DFT results

ScZrFe4 [No. 216]; r2SCAN; bulk modulus B 131 GPa
TaNiPt [No. 40]; r2SCAN; bulk modulus B 250 GPa
CrTa2Re2O15 [No. 2]; r²SCAN+rVV10; bulk modulus B 48 GPa
Sc4Hf3O12 [No. 2]; PBEsol; bulk modulus B 193 GPa
Gd8Bi2O15 [No. 164]; r2SCAN; bulk modulus B 140 GPa
Li2Mg3Hg3SiS9 [No. 8]; r2SCAN; bulk modulus B 48 GPa
Mn8Si [No. 42]; r2SCAN; bulk modulus B 84 GPa
Sr2(AsO4)Cl [No. 57]; r2SCAN; bulk modulus B 55 GPa
Sr6Mn2TiGe3O18 [No. 156]; r2SCAN; bulk modulus B 192 GPa
CaAg2SiS4 [No. 23]; r²SCAN+rVV10; bulk modulus B 55 GPa
CaB4O7 [Pmn21]; r2SCAN; bulk modulus B 144 GPa
TlInP2 [No. 160]; r2SCAN; bulk modulus B 61 GPa
Na2ZnSn2As4 [No. 115]; r²SCAN+rVV10; bulk modulus B 48 GPa
Y8Bi7Te9 [Pmm2]; r²SCAN+rVV10; bulk modulus B 63 GPa
Tb2ZnS4 [No. 62]; r2SCAN; bulk modulus B 71 GPa
Sc2GeSe [Cmcm]; r2SCAN; bulk modulus B 90 GPa